Computed values

| Formula | System | Theory | Remark | Stable charge state across the InAs band gap [e] |
|---|---|---|---|---|
| an In dangling bond (backed by two As and one O) with Si in place of the In near the interface of HfO2 on In-terminated InAs(001) | 0.2 Å into the InAs from interface 1, the upper cation-terminated (001) face of InAs against HfO2 | HISS | one site in one model; shallow levels aren't counted | 1 |